r²SCAN+rVV10 run on ScSi(010)/PdSe(100) stack finished: shortest film–substrate distance = 2.32 Å, interface dipole = -2.73 eV
r²SCAN+rVV10 run on Fm-3m TaC(100) on R-3m NaHoS2(10-11) finished: shortest film–substrate distance = 2.56 Å, interface dipole = 0.374 eV
r²SCAN+rVV10 run on Mg(0001)/HfS2(0001) stack finished: shortest film–substrate distance = 2.54 Å, interface dipole = -1.31 eV
r²SCAN+rVV10 run on Ag(111)/CuGaO2(11-20) stack, coincidence cell 3 finished: shortest film–substrate distance = 2.46 Å, interface dipole = 0.148 eV
r²SCAN+rVV10 run on LaMg(100)/AgScSe2(10-10) stack finished: shortest film–substrate distance = 2.95 Å, interface dipole = -2.25 eV
r²SCAN+rVV10 run on Sb2Te(0001)/WO3(001) stack finished: shortest film–substrate distance = 2.72 Å, interface dipole = -2.09 eV
r²SCAN+rVV10 run on Co2FeAl(110)/TiNiSn(110) stack finished: shortest film–substrate distance = 2.44 Å, interface dipole = 0.309 eV
r²SCAN+rVV10 run on Y2BiO2(001)/Cu2ZnSnSe4(100) stack finished: shortest film–substrate distance = 2.87 Å, interface dipole = -1.31 eV